First-principles data

## amorphous Al2O3 on amorphous SiO2, O atom (bonded to 1 H at 0.97 Å, 1 Si at 1.68 Å and 1 Al at 2.01 Å; bonded to the added H; 0.5 Å into the amorphous SiO2 from the interface) at an O vacancy with added 2 H (charge +4; 1.4 Å into the amorphous Al2O3 from the interface) in a stack
HSE06 results
remark: one small model of the interface; includes a wider rearrangement of the stack; an unsure alignment; the passivant doesn't stay bonded at the defect
intrinsic-atomic-orbital (IAO) charge of O (ground state): -0.77 e

## GeO2 on Ge(001), O atom (bonded to 2 Ge at 1.74 to 1.77 Å with an angle of 129°; 4.2 Å from the defect's centre; at the interface) at a Ge dangling bond (backed by three Ge) (charge -1; 1.1 Å into the Ge from the interface) in a stack
HSE06 results
remark: one small model of the interface
intrinsic-atomic-orbital (IAO) charge of O (ground state): -0.83 e

## 1L WSe₂ covered by amorphous HfO₂, O atom (bonded to 4 Hf at 2.05 to 2.76 Å; 4.0 Å from the defect's centre; 3.9 Å into the amorphous HfO2 from the other interface) at interstitial H (charge -1; 6.6 Å into the amorphous HfO2 from the interface) in a stack
HSE06 on HSE06+D3(BJ) geometries results
remark: one small model of the interface; includes a wider rearrangement of the stack
intrinsic-atomic-orbital (IAO) charge of O (ground state): -0.77 e

## a-HfO₂-coated a-In₂O₃, O atom (bonded to 2 In at 2.11 to 2.16 Å and 2 Hf at 2.20 to 2.25 Å; 2.4 Å from the defect's centre; 0.2 Å into the amorphous In2O3 from the interface) at an O vacancy (charge 0; 1.3 Å into the amorphous In2O3 from the interface) in a stack
HSE06 results
remark: one small model of the interface
intrinsic-atomic-orbital (IAO) charge of O (ground state): -0.81 e

## a-SiO₂-coated a-InGaZnO₄, O atom (bonded to 1 H at 0.97 Å and 2 In at 2.09 to 2.13 Å; bonded to the added H; 0.9 Å into the amorphous InGaZnO4 from the interface) at a Ga vacancy with added 2 H (charge +1; 2.1 Å into the amorphous InGaZnO4 from the interface) in a stack
HSE06 results
remark: one small model of the interface; includes a wider rearrangement of the stack; an unsure alignment; atoms move off their sites
intrinsic-atomic-orbital (IAO) charge of O (ground state): -0.79 e

## Si(110)–SiO₂ interface, O atom (bonded to 2 Si at 1.62 to 1.64 Å with an angle of 135°; 3.7 Å from the defect's centre; 0.2 Å into the amorphous SiO2 from the interface) at interstitial H (charge +1; 1.7 Å into the Si from the interface) in a stack
HSE06 results
remark: one small model of the interface
intrinsic-atomic-orbital (IAO) charge of O (ground state): -0.90 e